First-principles data

## InP2Tl(11-20) surface (R3m), 10.7-Å-thick slab
PBE+D3(BJ) results
E_vac − E_CBM: 4.61 eV

## AgGaSeTe(11-20) surface (P3m1), 7.7-Å-thick slab
GGA-PBEsol results
remark: doubtful: the cells may differ in a second way, such as a distortion that only some of them made, so their differences needn't come from the stated change
E_vac − E_CBM: 4.35 eV

## AsGeSe, indium at the germanium position (In_Ge) (site 2 of 2) in a sheet, 1 out of 8
HSE03 results
E_vac − E_CBM: 5.73 eV

## wurtzite AlSb (P63mc), (11-20) surface, 6.5 Å film
WC results
E_vac − E_CBM: 4.40 eV
measured: AlSb (zincblende, F-43m): electron affinity = 3.65 eV